Computed values

r2SCAN meta-GGA predicts that AsF8K2 (C2/m, monoclinic) has a distance to the next valence band of its spin of 0.26 eV and a distance to the valence top of the other spin of 0.48 eV.

r2SCAN meta-GGA gives Ga2Zn3Zr3 (Cmcm, orthorhombic) a magnetic moment of 0.07 μB/atom.

r2SCAN+rVV10 shifted to the HSE06 gap gives FSe (P1, triclinic) a refractive index at long wavelengths of 2.21, an electronic permittivity of 4.87, a refractive index at 589 nm of 2.63, a birefringence at long wavelengths of 0.510, a birefringence at 589 nm of 1.209 and an onset of direct absorption at 1 per μm of 2.14 eV.

r2SCAN meta-GGA predicts that FeGeSc2Si (C2/m, monoclinic) has a log moment slope with log volume of 1.94 and a hydrostatic bulk modulus of 106 GPa.